{"compound": "perovskite SrTiO₃ with 4 Sr replaced by Ca in a supercell of 8 formula units", "system": "epitaxial (001) film, in-plane biaxial strain of +2%, single quasirandom supercell in space group Pm, a ≤ b in pseudocubic notation", "method": "PBEsol", "remark": "not checked against measurements; the perovskite cell's tilts and polarity may come from its cation order; for one orientation of the dopants", "mean angle subtended at a shared anion by adjacent octahedral cations [degrees]": 159.5}
{"compound": "perovskite SrTiO₃ with 4 Sr replaced by Ca in a supercell of 8 formula units", "system": "one quasi-random cell, (001) film clamped to the lattice of SrMoO3, space group Pm, pseudocubic axes a ≤ b", "method": "LDA", "remark": "not checked against measurements; the perovskite cell's tilts and polarity may come from its cation order; for one orientation of the dopants", "mean angle subtended at a shared anion by adjacent octahedral cations [degrees]": 159.1}
{"compound": "perovskite SrGeO3", "system": "stress-free, space group Pm-3m, pseudocubic axes a ≤ b ≤ c", "method": "r2SCAN+rVV10", "remark": "not checked against measurements; its symmetry isn't settled", "mean angle subtended at a shared anion by adjacent octahedral cations [degrees]": 180.0}
{"compound": "perovskite BaTiO3 with 4 Ca for Ba in 8 formula units", "system": "one quasi-random cell, stress-free, space group Pmm2, pseudocubic axes a ≤ b ≤ c", "method": "r2SCAN+rVV10", "remark": "not checked against measurements; the perovskite cell's tilts and polarity may come from its cation order", "mean angle subtended at a shared anion by adjacent octahedral cations [degrees]": 164.4}
{"compound": "perovskite compound RbTaO₃", "system": "stress-free, space group Pm-3m, pseudocubic axes a ≤ b ≤ c", "method": "LDA", "remark": "not checked against measurements", "mean angle subtended at a shared anion by adjacent octahedral cations [degrees]": 180.0}
{"compound": "perovskite compound CaTiO₃", "system": "Pnma structure fully optimized at 0 GPa, pseudocubic axes chosen so that a ≤ b ≤ c", "method": "r2SCAN+rVV10", "remark": "not checked against measurements", "mean angle subtended at a shared anion by adjacent octahedral cations [degrees]": 154.3, "maximum absolute deviation of the lattice angles α, β, γ from 90° [degrees]": 0.9}
{"compound": "Ruddlesden–Popper (RP) compound Ca₄Sn₃O₁₀", "system": "P21/c, fully optimized at zero pressure, axes referred to the Ruddlesden-Popper aristotype, a ≤ b", "method": "LDA", "remark": "not checked against measurements; the Ruddlesden-Popper cell can't hold tilts that may lower it", "mean angle subtended at a shared anion by adjacent octahedral cations [degrees]": 145.2, "maximum absolute deviation of the lattice angles α, β, γ from 90° [degrees]": 2.0}
{"compound": "perovskite compound CdTiO₃", "system": "stress-free, space group Pna21, pseudocubic axes a ≤ b ≤ c", "method": "LDA", "remark": "not checked against measurements", "mean angle subtended at a shared anion by adjacent octahedral cations [degrees]": 148.3, "maximum absolute deviation of the lattice angles α, β, γ from 90° [degrees]": 1.4}
{"compound": "perovskite compound LaLuO₃", "system": "Pnma structure fully optimized at 0 GPa, pseudocubic axes chosen so that a ≤ b ≤ c", "method": "LDA", "remark": "not checked against measurements", "mean angle subtended at a shared anion by adjacent octahedral cations [degrees]": 142.5, "maximum absolute deviation of the lattice angles α, β, γ from 90° [degrees]": 1.7}
{"compound": "perovskite compound SrSnO₃", "system": "Pnma structure fully optimized at 0 GPa, pseudocubic axes chosen so that a ≤ b ≤ c", "method": "r2SCAN+rVV10", "remark": "not checked against measurements", "mean angle subtended at a shared anion by adjacent octahedral cations [degrees]": 157.9}
{"compound": "perovskite LaGaO3", "system": "stress-free, space group Pnma, pseudocubic axes a ≤ b ≤ c", "method": "PBEsol", "remark": "not checked against measurements", "mean angle subtended at a shared anion by adjacent octahedral cations [degrees]": 156.8}
{"compound": "perovskite compound AgNbO₃", "system": "P21/c, stress-free, axes apc ≤ bpc ≤ cpc", "method": "PBEsol", "remark": "not checked against measurements", "mean angle subtended at a shared anion by adjacent octahedral cations [degrees]": 157.1, "maximum absolute deviation of the lattice angles α, β, γ from 90° [degrees]": 1.4}